Simulation summary

[PBEsol] Co (Fm-3m), solute Al on the (111) surface, unreconstructed, with the B step (close-packed, with a triangular microfacet), on the vicinal (332) surface with terraces 11.3 Å wide, one Al per 7.3 Å of step, with Al in place of a top-layer Co atom at the step's foot (remark: converged only to about 0.04 eV): work-function shift Δφ with respect to the clean surface = 0.03 eV
[PBEsol] Cu (Fm-3m), solute Ga on the (111) surface, unreconstructed, with the A step (close-packed, with a square microfacet), on the vicinal (557) surface with terraces 12.4 Å wide, one Ga per 7.6 Å of step, with Ga attached to the step as an adatom (remark: converged only to about 0.04 eV): work-function shift Δφ with respect to the clean surface = 0.02 eV
[PBEsol] NTi (Fm3̄m, #225), atomic N adsorbate on the (100)-oriented surface, bulk-terminated stepped (501) surface with steps along [010] and 10.5 Å wide terraces, N adsorbed at the terrace centre at one atom per 8.4 Å of step, bonded to 1 N and 1 Ti of the terrace (remark: converged only to about 0.04 eV): work-function shift Δφ with respect to the clean surface = 0.48 eV
[PBEsol] Ir (Fm3̄m, #225), Co impurity on the (111) surface, Co substituting for a mid-terrace surface Ir atom on unreconstructed vicinal (332), close-packed B-type steps (triangular microfacet), terrace width 12.5 Å, one Co per 8.1 Å of step (remark: converged only to about 0.04 eV): work-function shift Δφ with respect to the clean surface = 0.14 eV
[PBEsol] Ru (P63/mmc), adsorbed atomic I on the (0001) surface, unreconstructed, with the B step (close-packed, with a triangular microfacet), on the vicinal (01-19) surface with terraces 10.5 Å wide on average, between A and B steps in turn, one I per 8.1 Å of step, with I in the terrace's middle, in an fcc hollow, bonded to 3 Ru of the terrace (remark: converged only to about 0.04 eV): work-function shift Δφ with respect to the clean surface = -0.19 eV